At the r²SCAN level, Y2PdZn2 (C2/m) shows a compression modulus of 79 GPa.
At the r²SCAN level, Mg2AgAu4Zn (P4/mmm) shows a compression modulus of 110 GPa.
According to r²SCAN, Ni4RhPt (P4/mmm) has a compression modulus of 226 GPa.
According to r²SCAN, LaFeN2 (P3121) has a compression modulus of 136 GPa.
At the r²SCAN level, ScHf3 (Imm2) shows a compression modulus of 96 GPa.
At the r²SCAN level, Zr2ZnSi (Amm2) shows a compression modulus of 132 GPa.
According to r²SCAN, BaSi2O5 (Pnma) has a compression modulus of 58 GPa.
At the r²SCAN level, Nb3CuAl3Si2 (P-62m) shows a compression modulus of 173 GPa.
According to r²SCAN, SrMg2WN4 (Pmn21) has a compression modulus of 106 GPa.
According to r²SCAN, LaBiO4 (P21/c) has a compression modulus of 125 GPa.
At the r²SCAN level, CoNi (R-3m) shows a compression modulus of 224 GPa.
According to r²SCAN, CaYRhPd (F-43m) has a compression modulus of 88 GPa.
At the r²SCAN level, Ta2Co3Ge (P63/mmc) shows a compression modulus of 220 GPa.
According to r2SCAN+rVV10, La5Te7 (C2/m) has a compression modulus of 48 GPa.
According to r2SCAN+rVV10, Rb3SmP2S8 (P21) has a compression modulus of 22 GPa.
According to r²SCAN, ScMnAl (Imma) has a compression modulus of 80 GPa.
At the r²SCAN level, Y6NbO12 (R-3) shows a compression modulus of 162 GPa.
At the r2SCAN+rVV10 level, C6H8ClCuN2 (C2/c) shows a compression modulus of 18 GPa.
At the r²SCAN level, Ba2CaAu2 (P4/mbm) shows a compression modulus of 30 GPa.
At the r²SCAN level, Co2RhAl3 (P4/mmm) shows a compression modulus of 193 GPa.
At the r2SCAN+U+rVV10 level, Mo(SO4)2 (P-1) shows a compression modulus of 25 GPa.
At the r²SCAN level, Rh3Pt4Zn2 (C2/m) shows a compression modulus of 230 GPa.
According to r²SCAN, Co2NiGa2 (Cmcm) has a compression modulus of 178 GPa.
At the r²SCAN level, Sc2ZnSe (Cmcm) shows a compression modulus of 84 GPa.
According to r²SCAN, Ba3In2O5Cl2 (I4/mmm) has a compression modulus of 73 GPa.
At the r²SCAN level, Mg4Se3S (Pm-3m) shows a compression modulus of 69 GPa.
At the r²SCAN level, NbPd6Cu (P4/mmm) shows a compression modulus of 193 GPa.
At the r²SCAN level, La2Rh5Cu5 (Pmmm) shows a compression modulus of 151 GPa.
At the r²SCAN level, CrTi4Se8 (C2/m) shows a compression modulus of 50 GPa.
At the r²SCAN level, Sr2AlTiS5 (Cmc21) shows a compression modulus of 53 GPa.
According to r²SCAN, Y4RuAu (C2/c) has a compression modulus of 60 GPa.
At the r2SCAN+U level, BaMn2F6 (P-31m) shows a compression modulus of 59 GPa.